First-principles data

## single O atom inserted into amorphous MoN, in one cell, at the highest saddle of the easiest endless path, with nearby atoms Mo 1.99, Mo 2.11, Mo 2.12, Mo 2.17 Å away, without zero-point energy
RPBE on rescaled r2SCAN geometries results
remark: not checked against measurements; an unconverged hop may be higher; for H in metallic glasses such barriers are mostly above the measured ones; a learned potential made the glass
activation energy of permeation (per atom, from triplet O2 gas): -0.16 eV

## single H atom inserted into amorphous Ta4N5, in one cell, at the highest saddle of the easiest endless path, with nearby atoms Ta 1.72, Ta 1.80, Ta 2.00 Å away, without zero-point energy
RPBE on rescaled r2SCAN geometries results
remark: not checked against measurements; for H in metallic glasses such barriers are mostly above the measured ones; a learned potential made the glass
activation energy of permeation (per atom, from H2 gas): 1.38 eV
activation energy of diffusion: 1.54 eV